DFT results

With PET-MAD, on structures that it relaxed and DFT didn't, we obtain for K₂MnAs₂ (010) (Ibam, orthorhombic) (remark: on (010), next to As, K and Mn) an E_a(N₂(g) dissociative adsorption, MLIP//MLIP) of 4.07 eV, a dissociation barrier of adsorbed N₂ (MLIP, on MLIP-relaxed structures) of 4.20 eV, an E_TS for N₂ dissociation (relaxed and evaluated with an ML potential) of 4.069 eV and a MLIP energy of adjacent coadsorbed N₂ fragments (MLIP-relaxed structures) of 2.71 eV.